Simulation summary

rock-salt LiCl [Fm-3m], (110) surface, 3.6 Å film by PBE+D3(BJ) (remark: doubtful: it includes the strain energy of another functional's geometry) → surface energy 0.41 J/m²
rhombohedral ordered Mg0.5Cd0.25Zn0.25O [R3m] by PBE → bulk modulus 147 GPa
L12 Fe3Pt, (111) face, 8.5 Å film by LDA (VWN) (remark: doubtful: it includes the strain energy of another functional's geometry) → surface energy 2.50 J/m²
orthorhombic ordered In0.5Ga0.5As0.5P0.5 [Pmn21] by r2SCAN (remark: doubtful: it includes the strain energy of another functional's geometry) → formation energy -0.42 eV per atom